First-principles data

[transition-state theory on optB88-vdW//r2SCAN+rVV10] model SiOCH: methylated a-SiO₂, 2.8 Si-CH₃ nm⁻², 1.4 OH nm⁻², reaction O-H* + Ru(C6H6)(chd) → O-Ru(C6H6)(chd·H)* (Ru(C6H6)(chd) = (benzene)(1,3-cyclohexadiene)ruthenium) at a full inhibitor layer of bis(dimethylamino)dimethylsilane (bound by SiMe2(NMe2)2 + H* → SiC4H12N* + C2H7N; 0.7 per nm²), 1.45 nm² cell, gas at 10 Pa (remark: not checked against measurements; a spectator ligand has slipped on or left its metal; one patch of a glass that a learned potential made; the slab may have a lower form; with estimated vibrations): log₁₀ of the net reaction rate per surface site (s⁻¹) at 150 °C, side reactions ignored = -16.8, log₁₀ of the net reaction rate per surface site (s⁻¹) at 250 °C, side reactions ignored = -14.1, log₁₀ of the net reaction rate per surface site (s⁻¹) at 350 °C, side reactions ignored = -12.9